compound; symmetry; case; method; remark; result
Ag₂BaAs₂; I4/mmm; under 4 GPa pressure; LAK; -; mean density of states in a window of roughly ±0.2 eV centred on EF 0.302 states/eV per atom
ZrCuF6; Fm-3m; on the lattice of ZrAuF6; GGA-PBEsol; doubtful: the average over energy may be far from the value at the Fermi level itself, and can even change the other way; mean density of states in a window of roughly ±0.2 eV centred on EF 0.546 states/eV per atom
MnGaAl2; I4/mmm; -; r²SCAN; -; "mean density of states in a window of roughly ±0.2 eV centred on EF 0.299 states/eV per atom; avg. Fermi velocity vF 4.360 10⁵ m/s; spin polarisation in the vicinity of the Fermi level 45.10 %; maximum local spin moment 2.369 μB; local orbital moment on the most magnetic species 0.008 μB"
CoAg2Cu2Al5; Cm; -; GGA-PBEsol; -; mean density of states in a window of roughly ±0.2 eV centred on EF 0.300 states/eV per atom
PtMg₂Sr; Cmcm; -; DFT-LDA; doubtful: the k-mesh, or the interpolation on it, may be too coarse; mean density of states in a window of roughly ±0.2 eV centred on EF 0.564 states/eV per atom
SnPdTe3Se; P3m1; +1.5% biaxial strain in the (0001) plane; HSE; -; mean density of states in a window of roughly ±0.2 eV centred on EF 0.345 states/eV per atom
In₄AuCoSr₂; Amm2; -; r2SCAN+rVV10; -; mean density of states in a window of roughly ±0.2 eV centred on EF 0.583 states/eV per atom
WAl2; P6422; at 6 GPa; SG4; -; mean density of states in a window of roughly ±0.2 eV centred on EF 0.713 states/eV per atom